PET-OMat-S (machine-learned potential) predicts that a neutral missing silicon atom in Ni4Ca3Si4 (space group I-43m, No. 217) (33-atom cell, from the pure elements) has an E_form of 1.2 eV.
DFT-r2SCAN predicts that a neutral missing arsenic atom (next to 6 Fe and 3 Ni) in NiFeAs (space group P31m, No. 157) (27-atom cell) (remark: not the ground state) has a mean radial shift ⟨Δr⟩ of the defect's first neighbours (negative if inward) of -0.302 Å and a largest displacement magnitude among host-lattice atoms of 0.453 Å.
DFT-r2SCAN gives the ZnCo4 (110) surface (space group I4/m, No. 87) (7.8 Å film) a specific surface energy of 2.6 J m-2.
DFT-r2SCAN gives a substitutional germanium impurity at the carbon site (site 2 of 2) in Ti4C3O (space group Cmmm, No. 65) (1 in 12) a unit cell dimension a of 6.211 Å, a unit-cell edge length b of 8.749 Å, a lattice parameter c of 3.078 Å, a mean distance between the dopant and its 6 nearest neighbours of 2.358 Å and a per-atom volume change ΔV/V0 of 4.316 %.
DFT-PBEsol gives a neutral magnesium-on-calcium antisite in CuMgCa (space group Pbcm, No. 57) (24-atom cell, from the pure elements) an E_form of 0.5 eV.
r2SCAN+SOC predicts that InAgSr (space group P-62m, No. 189) has a DOS within ~0.2 eV of EF of 0.579 states/eV per atom.
DFT-PBEsol predicts that a neutral missing palladium atom (next to 6 In and 6 Pd) in InPd2 (space group C2/m, No. 12) (36-atom cell, Pd-rich) has an E_form of 1.5 eV.
DFT-r2SCAN predicts that Ti2NbVPt12 (space group I4/mmm) has a formation energy per atom of -0.8 eV/atom.
mBEEF gives a neutral antimony-on-aluminum antisite (next to 2 As and 2 Sb) in Al3AsSb2 (space group I-4m2, No. 119) (54-atom cell, from the pure elements) (remark: doubtful: it includes the strain energy of another functional's geometry) an E_form of 2.1 eV.
vdW-DF2 predicts that Au substituting for Zn in La2Zn2In3 (space group P21/m) (1 in 8) has a DOS within ~0.4 eV of EF of 0.594 states/eV per atom.
HSE06+D3(BJ) predicts that a substitutional phosphorus impurity at the sulfur site (next to 1 Mo and 2 Re) in ReMo2NbS8 (space group Pmm2, No. 25) (1 in 16) has a DOS within ~0.4 eV of EF of 0.161 states/eV per atom.
SOGGA predicts that Hf substituting for Sc in ScRhAu2 (space group I4/mmm) (1 in 9) has a DOS within ~0.4 eV of EF of 0.444 states/eV per atom.
DFT-r2SCAN gives a substitutional cadmium impurity at the antimony site in AlHf4C2Sb (space group P-6m2, No. 187) (1 in 4) a DOS within ~0.4 eV of EF of 0.306 states/eV per atom.
r2SCAN+SOC gives the (101) surface of LaCr2P2 (space group I4/mmm) (7.1 Å film) (remark: doubtful) a work function φ of 4.2 eV.
DFT-r2SCAN gives MgRbBO3 (space group P213, No. 198) a median optical excitation energy of 13.47 eV.
DFT-r2SCAN predicts that Cd substituting for Al (site 2 of 2) in NbNiAl2 (space group I-4m2) (5.56% Cd) has a DOS within ~0.4 eV of EF of 0.765 states/eV per atom.